Computed values

Pb3ZnSTe3 in Amm2 | GGA-PBEsol | compression modulus 36 GPa
titanium tantalum boride Ti2TaB6 in P6/mmm | MACE-MPA-0 (machine-learned potential) | compression modulus 276 GPa